Compound; System; Functional; Remark; Core-level Cl 2p3/2 binding-energy shift (relative to Cl bonded to Zr in gaseous ZrCl4) [eV]
F-terminated m-HfO2(-111) (18.3 F nm⁻²); Cl atom (bonded to Zr, and to Hf of the surface) of intact adsorbed ZrCl4, adsorbate coverage of 0.76 per nm²; HSE06 ΔSCF on r2SCAN+rVV10 geometries; "not checked against measurements; the surface is metastable, as it has a lower form; partly dissociated, with a bond stretched by over 18%"; -1.20